Crystal, Space group, System, Functional, Remark, Result
wurtzite-type GaN with zinc substituted on 8.33% and tin on 8.33% of the cation sites, -, "stress-free, one quasi-random Ga40Zn4Sn4N48 cell, single domain", HSE06, the same calculation in r2SCAN+rVV10 missed its lab check, "piezoelectric tensor component d33 3.3 pm/V; piezoelectric tensor component d31 -1.6 pm/V; piezoelectric tensor component d15 -3.4 pm/V; effective piezoelectric coefficient d33,f of a clamped film along c 2.42 pm/V"
first intermediate species in the splitting of the Si–O linkage of SiF3–OSi(OH)3 (a molecular cluster model of SiO2) by H2SO4 attack in water, -, "3 further explicit waters, etchant at 1 mol/L, its parts already together, associative path; at this point: adduct", ωB97M-V/SMD//B3LYP-D4, -, Si–O(leaving group) Wiberg bond index 0.68; intrinsic atomic orbital partial charge on the central silicon atom 2.06 e; partial charge on the leaving oxygen from intrinsic atomic orbital analysis -1.02 e
gas-phase dissociative electron attachment e⁻ + iPrNH2 → CH3CH(CH2)NH2 + H⁻, -, parent molecule: isopropylamine, PBE0-D3(BJ)//ωB97X-D3(BJ), not checked against measurements, thermochemical threshold at 0 K 3.59 eV
OSG network (SiCOH) of composition Si27C18O45H54 with 1.5 silicon atoms per CH3 group, -, "reaction Si-O + NH3 → Si-NH2 + H-O of one molecule with one Si-O bond, at one 1.63 Å bond picked for a low transition state, with the attacked Si bonded to 4 O, and the leaving O to 2 Si at an angle of 126° to the bond", rev-vdW-DF2 on r2SCAN+rVV10 geometries, not checked against measurements; the glass is a bond-switching model, pre-reactive complex energy relative to the separated reactants (free molecule and empty glass) -0.38 eV
gaseous RhCl2(OH)⁻, -, "doublet, anion of: dichloro(hydroxo)rhodium", ωB97X-D3(BJ), -, ZPE correction 0.430 eV; ω_min (harmonic) 97 cm-1; highest harmonic frequency 3813 cm-1
bare RuAl(110), -, "N atom (bonded to 2 N, and to Ru of the surface) of intact adsorbed benzotriazole, coverage 1.00 per nm²", RPBE ΔSCF on r2SCAN+rVV10 geometries, not checked against measurements, "core-level N 1s binding-energy shift (relative to N bonded to 2 N in gaseous benzotriazole, after adding the adsorbate-free surface's work function) -1.84 eV"
fcc Al(111) roughened by a half-monolayer strip of its own atoms between two straight steps, -, "steps about 14.7 Å apart, 83 Å² surface cell", r2SCAN + Boltzmann transport, this method missed its lab check, "diffuse scattering fraction 1 - p (0 for specular scattering) 0.634; ⟨Δρ·d⟩ per surface, average over current directions, thick film 6.00 μΩ cm nm; thick-film resistivity increase times thickness per surface for current along [10-1], parallel to the steps 4.66 μΩ cm nm; Δρ⊥·t per surface in the large-thickness limit (current across the steps, along [1-21]) 7.34 μΩ cm nm"
fifth transition state in the aqueous cleavage of the Si-O bond of Si(OH)F2-OSiH3 (a cluster model of SiO2) by HF2⁻ with NH4⁺, -, "3 further explicit waters, etchant at 1 mol/L, its parts already together, associative path; at this point: Si-O breaks", ωB97M-V/SMD//B3LYP-D4, -, Si–O(leaving group) Wiberg bond index 0.08; intrinsic atomic orbital partial charge on the central silicon atom 2.03 e; partial charge on the leaving oxygen from intrinsic atomic orbital analysis -0.90 e
wurtzite-type GaN with magnesium substituted on 8.33% and silicon on 8.33% of the cation sites, -, "(0001) film at 0% biaxial strain, one quasi-random Ga40Mg4Si4N48 cell, single domain", r2SCAN+rVV10, not checked against measurements, "piezoelectric coefficient e33 0.81 C m⁻²; piezoelectric coefficient e31 -0.45 C m⁻²; piezoelectric coefficient e15 -0.31 C m⁻²; e31,f -0.66 C m⁻²"
aminated monoclinic-phase HfO2(001) whose surface holds 3.8 bridging NH2 and 3.8 bridging OH per nm², -, "etch step *Hf + *OH + HBr(g) → *Hf-Br + H2O(g) (HBr turning OH into H2O), 1.06 nm² cell", HSE06-D3(BJ)//r2SCAN+rVV10, "not checked against measurements; a lower path may exist; other bonds change too; the surface is metastable, as it has a lower form", "reverse barrier from the adsorbed products 1.37 eV; maximum energy climb along the path through desorption, from any state to a later one 2.14 eV"
amorphous indium gallium zinc oxide with an atomic ratio of In:Ga:Zn = 4:2:3, -, "Zn atom (bonded to 4 O at 1.94 to 2.14 Å), defect-free, quenched sample 4", LAK on r2SCAN geometries, such values missed their lab check; a learned potential made the glass, ⁶⁷Zn quadrupole coupling constant (C_Q) 25.0 MHz
wurtzite GaN with 25% Y on the cation sublattice, -, "stress-free, one quasi-random Ga36Y12N48 cell", r2SCAN+rVV10, -, "Q_Bader(Ga), mean 1.63 e; Q_Bader(Y), mean 1.99 e; Q_Bader(N), mean -1.72 e"
fluorine-passivated Si(100)-2×1 surface with a single F on every dimer atom, -, "Si atom (bonded to 3 C and N) of intact adsorbed SiMe3(NMe2), coverage 0.85 per nm²", r2SCAN+rVV10, -, shortest Si–C bond 1.86 Å; longest Si-C bond distance 1.87 Å; r(Si-N) 1.89 Å; vertical offset Δz from the highest non-H atom of the pre-adsorption surface 1.6 Å
interstitial C at the asymmetric 35.4° grain boundary (1 -4 1)/(-11 -4 5) (Σ27) in bcc Mo, -, "site ranked 21 of 67 from the most stable by a learned potential, 0.79 solute atoms per nm²", LAK + Landauer transport, the same calculation in r2SCAN missed its lab check on pure metals' clean boundaries, "added area-specific resistance vs. the undoped boundary 0.021 fΩ m²; area-normalized resistance 1.02 fΩ m²; average probability that an electron coming from the (1 -4 1) grain is reflected 54.9 %; average probability that an electron coming from the (-11 -4 5) grain is reflected 54.0 %; area-normalised Landauer conductance, G/A 0.5353 ×10¹⁵ S/m²"
"atomic Cl/GaN(10-10), clean surface", -, coverage 1.01 per nm², r2SCAN+rVV10, not checked against measurements, adsorption energy E_ads (negative = exothermic) -2.95 eV; E(adsorbate/surface) − E(surface) − ½E(Cl2) -1.64 eV
anatase TiO2 with 3 Sc_Ti + 1 Sc_i per 16 f.u., -, "lowest arrangement found, stress-free, space group P1", r2SCAN+rVV10, not checked against measurements, effective coordination number (ECoN) of Sc 5.7; maximum displacement d_max of O from its ideal site 0.26 Å
hexagonal TaN (tantalum nitride), P-6m2, "chlorine atoms randomly occupying nitrogen lattice sites, 5.9 per 100 lattice sites, or 12% of the N sites", PBEsol, -, "r.m.s. atomic displacement √⟨u²⟩ relative to the lattice sites 0.09 Å; largest principal strain against the perfect crystal at equal volume (in any cell, uncertain by up to 2 points) 0.4 %"
gaseous Ti(vinyl)4, -, name: tetravinyltitanium, ωB97M-V without VV10//ωB97X-D3(BJ), not checked against measurements, mean static electronic polarizability ⟨α⟩ 21.3 Å^3
reaction Cu(hfac)* + H* → Cu* + Hhfac* on Cu(111), -, "Hhfac: hexafluoroacetylacetone (enol), hfac: hexafluoroacetylacetonate", rev-vdW-DF2, this method puts whole depositions too far uphill, "energy change of the surface reaction, each species adsorbed on its own 0.73 eV"
gaseous Ru(OH)⁺, -, "quintet, cation of: hydroxoruthenium", ωB97X-D3(BJ), -, harmonic vibrational frequency of mode 1 of 3 (ascending order) 404 cm-1; harmonic vibrational frequency of mode 2 of 3 (ascending order) 751 cm-1; harmonic vibrational frequency of mode 3 of 3 (ascending order) 3813 cm-1
cubic yttrium oxide, Ia-3, "Al_i center, in the lowest form on its migration path", r2SCAN, not checked against measurements, "min eig(Pij), elastic dipole tensor, q = +3, EF − E_VBM = 0 (positive for expansion) 13.5 eV; middle eigenvalue of the elastic dipole tensor, charge state +3, EF at the valence band maximum (positive for lattice expansion) 14.8 eV; elastic dipole tensor, max. principal value (q = +3, EF at VBM, > 0 for expansion) 17.8 eV"
amorphous In-Ga-Zn oxide (In:Ga:Zn = 3:1:2), -, "O atom (bonded to 2 In and 2 Zn; 3.16 Å from the defect) at an O vacancy (charge 0; the missing O was bonded to 3 In and 1 Zn; nearest metals Zn at 1.5 Å, In at 2.0 Å, In at 2.4 Å, In at 2.7 Å and In at 3.4 Å)", LAK on r2SCAN geometries, such values missed their lab check; a learned potential made the glass; includes a lasting rearrangement of the glass, ¹⁷O NMR quadrupolar coupling parameter C_Q 1.00 MHz
fluorite calcium fluoride, -, "H_i center, in its lowest form at each charge", HSE06, not checked against measurements, "relaxation volume at charge -1, Fermi level at the top of the valence band 8.6 Å^3; relaxation volume for q = -1, EF at the CBM -3.6 Å^3; change in formation energy per unit tensile biaxial strain in the (001) plane for charge state -1 with the Fermi level at the valence band maximum -66 meV/%; strain derivative of the defect formation energy under uniaxial tension along [110], charge state -1, Fermi level at the VBM -17 meV/%"
pair of neutral N and K atoms in vacuum, -, "lowest electronic state found, positive if the K end is positive", scalar-relativistic r2SCAN, -, μ(R = 0.1 Å) 2.61 D; μ(R = 0.125 Å) 2.24 D; μ(R = 0.15 Å) 1.88 D; μ(R = 0.2 Å) 1.40 D; μ(R = 0.25 Å) 1.12 D; μ(R = 0.3 Å) 0.84 D
P-doped amorphous SiO2 (PSG) with eight Si atoms for every P atom (simulation cell Si32P4O74), -, "reaction Si-O + HCl → Si-Cl + H-O of one molecule with one Si-O bond, at one 1.63 Å bond picked for a low transition state, with the attacked Si bonded to 4 O, and the leaving O to 2 Si at an angle of 127° to the bond", r2SCAN+rVV10, this method missed its lab check on reaction energies; the glass is a bond-switching model, "reaction free energy (25 °C, 1 bar of each gas) 0.74 eV; reaction free energy (400 °C, 1 bar of each gas) 1.30 eV; reaction free energy (900 °C, 1 bar of each gas) 2.00 eV"
cubic CoSi (cobalt monosilicide), P213, "substrate-free layer, 1.75 nm thick, parallel to the (100) plane, 32 atomic layers, both faces Co/Si-terminated and cut 1.32 Å above the next Co/Si layer", r2SCAN, "magnetic here, unlike the bulk, perhaps spuriously; functionals differ widely on its moments", DOS at EF 0.368 states/(eV atom)
rhombohedral InGaZnO4 (R3m) with Se substituting for 6.25% of the O (3.1×10²¹ dopants per cm³), -, "crystal with Ga and Zn in separate layers, periodic array of neutral dopants, site beside 1 Ga and 3 Zn, at the undoped r2SCAN lattice, site symmetry 3m, no spin-orbit coupling", TASK on r2SCAN geometries, "not checked against measurements; another form is close in energy, and other methods may prefer it", "CBM shift upon doping, with host-core alignment 0.091 eV; CBM spectral weight 91 %; CBM weight on Se 2.4 %"
amorphous Ga-Zn oxide (Ga:Zn = 2:1), -, "O atom (bonded to 3 Ga; 3.45 Å from the defect) at interstitial H (charge -1; as a hydroxyl; nearest metals Ga at 2.4 Å, Zn at 2.4 Å, Ga at 2.7 Å, Ga at 2.9 Å and Ga at 2.9 Å)", r2SCAN, "not checked against measurements; a learned potential made the glass; metals trap two of the electrons, and in HSE06 such forms are almost never as stable as charge +1; includes a lasting rearrangement of the glass; without the cell's charged background, about 0.2 eV higher per unit of positive charge; with the core hole its sign may differ", "O 1s binding energy shift in the initial-state approximation, relative to the O mean in the pristine film 0.20 eV; initial-state contribution to the O 1s binding energy shift, referenced to the same atom with no defect present 0.19 eV"
reaction CH* → C* + H* on Si-terminated HfSi(210) (axes b < c < a), -, -, RPBE//rev-vdW-DF2, -, activation barrier relative to the adsorbed reactant 1.78 eV
orthorhombic Si2N2O (disilicon dinitride oxide), Cmc21, "Ti_Si center, charge -2, spin 1, about C1 symmetry, nucleus: Si with 1 O at 1.64 Å and 3 N at 1.64 to 1.75 Å, 3.01 Å from the atom with the most spin", PBEsol on HSE06 geometries, this charge is never the stable one; the ground state is unsure, site spin magnetisation (Voronoi-cell integration) 0.017 electrons
4H-SiC (P63mc) with Bi on 2.78% of the C sites (1.3×10²¹ cm⁻³), -, "periodic array of neutral dopants, site beside 4 Si (hexagonal), at the undoped r2SCAN lattice, site symmetry 3m, no spin-orbit coupling", r2SCAN, "the same calculation in HSE06 missed its lab check; another form is close in energy, and other methods may prefer it", calculated bandgap shift of the undoped host with the same number of added electrons and a uniform compensating background -0.012 eV; optical mass m_opt with the donors replaced by host atoms and jellium at the same free-electron count 0.443 m0; Drude plasma frequency of the pristine host with the same electron concentration and a uniform compensating background 2.05 eV
wurtzite zinc oxide, -, "H_i center, charge +1, C3v symmetry", PBEsol at r2SCAN's lattice, -, length of the defect's H-O bond 0.981 Å